First-principles data

## Ag2In2SSe3 in C2
PET-OMAD-S (machine-learned potential) results
isotropic shear modulus μ (Hill approximation): 13.69 GPa
VRH Young's modulus: 37.59 GPa
ν_H: 0.373
polycrystalline longitudinal elastic wave velocity v_l: 3.468 km/s
transverse elastic wave velocity in the polycrystal: 1.560 km/s
Debye temperature Θ_D from the average sound velocity: 176.0 K

## Hf3TiP4 in #156
DFT (LDA) results
density of states within about 0.2 eV of the Fermi energy: 0.270 states/eV per atom

## NaSrIrH6 in #216
DFT-PBEsol results
minimum optical phonon frequency ω_min at the Γ point (imaginary modes negative): 133.7 1/cm
ε_∞ (isotropic average): 3.842
orientationally averaged refractive index in the long-wavelength limit: 1.960
optical birefringence (extraordinary minus ordinary): 0.000

## Sr3Li2Mg2P4 in #164
DFT-PBEsol results
average volume per atom: 22 Å3/atom